DFT results

Formula & Symmetry & Case & Theory & Remark & Result \\
\hline
GaAl$_2$N$_3$ & P-3m1, no. 164 & [11-20] axis strained uniaxially by -1% & MACE-MPA-0 (machine-learned potential) & - & E(ε) − E(0) 1.134 meV/atom; σ (uniaxial, tension positive) -4.196 GPa \\
MgLaCu2 & Fm-3m & +1.2% biaxial strain in the (111) plane & LDA & doubtful & E(ε) − E(0) -0.210 meV/atom \\
TaNbO2Br4I2 & Cm & +0.8% uniaxial strain along [001] & r²SCAN+D3(BJ) & - & E(ε) − E(0) 0.096 meV/atom; σ (uniaxial, tension positive) 0.133 GPa \\
Sn$_2$Ge$_3$S$_2$Se$_3$ & R3m, no. 160 & [0001] axis strained uniaxially by -0.75% & MACE-MPA-0 (machine-learned potential) & - & E(ε) − E(0) 0.045 meV/atom; σ (uniaxial, tension positive) -0.061 GPa \\
ZrNi$_6$Al & P4/mmm, no. 123 & +1.5% isotropic strain within the (110) plane & MACE-MPA-0 (machine-learned potential) & - & E(ε) − E(0) 5.355 meV/atom; average in-plane normal stress (+ tensile, − compressive) 4.599 GPa \\
delafossite CuInO2 & R-3m & +1.2% shear strain between [11-20] and [1-100] & r2SCAN & - & E(ε) − E(0) 0.335 meV/atom; shear stress 0.654 GPa \\
Ta$_4$Nb$_4$MnFe & Cmmm, no. 65 & uniaxial strain ∥ [010]: +2.4%, transverse dimensions constant & r2SCAN & doubtful & E(ε) − E(0) 9.210 meV/atom \\
MnBeZn2O4 & I-42m & -2.4% uniaxial strain along [110], other dimensions held & PET-OMat-S (machine-learned potential) & - & E(ε) − E(0) 4.399 meV/atom; σ (uniaxial, tension positive) -5.396 GPa \\
Ba$_2$La$_4$SO$_7$ & R3m, no. 160 & +3% isotropic strain within the (0001) plane & r2SCAN & - & E(ε) − E(0) 17.43 meV/atom; average in-plane normal stress (+ tensile, − compressive) 4.167 GPa \\
Ca3ZnO4 & Cmmm & -2.4% uniaxial strain along [001] & PBEsol & - & E(ε) − E(0) 3.645 meV/atom; σ (uniaxial, tension positive) -3.996 GPa \\
Na$_2$TlNbO$_4$ & I-42m, no. 121 & -2% isotropic strain within the (001) plane & r2SCAN & - & E(ε) − E(0) 2.619 meV/atom; average in-plane normal stress (+ tensile, − compressive) -1.192 GPa \\
zircon-type LuPO$_4$ & I4$_1$/amd, no. 141 & [001] axis strained uniaxially by +1.5% & r²SCAN+D4 & - & E(ε) − E(0) 2.536 meV/atom; σ (uniaxial, tension positive) 4.701 GPa \\
IrPtSn4 & P4/mmm & -1.6% biaxial strain in the (001) plane & PBEsol & - & E(ε) − E(0) 4.912 meV/atom; average in-plane normal stress (+ tensile, − compressive) -2.665 GPa \\
BaSrPb4Te6 & C2/m & -3.6% uniaxial strain along [010], other dimensions held & rev-vdW-DF2 & - & E(ε) − E(0) 10.57 meV/atom; σ (uniaxial, tension positive) -2.596 GPa \\
RbCa$_2$Cl$_5$ & Immm, no. 71 & +3.6% shear, axes [010] and [100] & PBEsol & - & E(ε) − E(0) 0.814 meV/atom; shear stress 0.277 GPa \\
O1-NiO$_2$ & P-3m1, no. 164 & [1-100] axis strained uniaxially by -1.6% & vdW-DF2 & doubtful: it relaxed to a cell whose proportions differ from the given one's by over 8% & E(ε) − E(0) 2.495 meV/atom; σ (uniaxial, tension positive) -4.473 GPa \\